First-principles data

BeCuGaSe3 [Cc] was studied in HSE06 hybrid DFT, where its formation enthalpy equals -0.71 eV per atom.

Within HSE06 hybrid DFT, Cu2ZnGeS4 [Fmm2] is found to have a unit-cell edge length a of 7.488 Å, a b of 7.496 Å, a unit-cell parameter c of 10.72 Å, a mass density of 4.342 g/cm³ and a mean NN distance of 2.270 Å. Measurements on Cu2ZnGeS4 (orthorhombic wurtz-stannite, Pmn21) find a density of 4.35 g/cm³ (calculated from X-ray cell).

Cd3Zn2Se2Te3 [R3m] was studied in HSE06 hybrid DFT, where its calculated minimum direct band gap equals 1.219 eV.

Within DFT (PBEsol), Au7Ag2In2 [C2/m] (+0.5% uniaxial strain along [001]) is found to have a D(E) averaged from about 0.4 eV below to about 0.4 eV above EF of 0.312 states/eV per atom.

Within MACE-MPA-0 (machine-learned potential), Ba5YO6 [C2/m] is found to have an average volume per atom of 20.8 Å3/atom.

Cd3Zn2STe4 [Cm] was studied in PET-OMAD-S (machine-learned potential), where its incompressibility equals 46 GPa.

MnI3 [P63/mcm] was studied in PBEsol+SOC, where its magnetization M equals 1.01 μB per atom.

Ni2GeO4 [Fd-3m] (under uniaxial strain of -1.5% in the [110] direction) was studied in rigid-ion Morse (force field), where its strain energy equals 1.833 meV atom⁻¹ and its uniaxial tensile stress (negative in compression) equals -3.894 GPa.

Within TASK, Cd2BiSbO6 [R-3] is found to have a calculated minimum direct band gap of 3.039 eV.

Within PET-OMat-S (machine-learned potential), Cu2MnHfS4 [I-42m] (+2% biaxial strain in the (010) plane) is found to have a strain energy of 5.176 meV atom⁻¹ and an average in-plane stress (σxx + σyy)/2 (tensile > 0) of 2.057 GPa.

Within GFN1-xTB (tight binding), 21R-SiC [R3m] (under an applied pressure of 6 GPa) is found to have a hole eff. mass (directional harmonic avg.) of 0.897 m0. In the lab, SiC (α, P63mc) at ambient pressure shows a hole mass of 1 m_e (weighted average).

Within rev-vdW-DF2, Nb4Se3S5 [P3m1] is found to have a D(E) averaged from about 0.4 eV below to about 0.4 eV above EF of 0.553 states/eV per atom.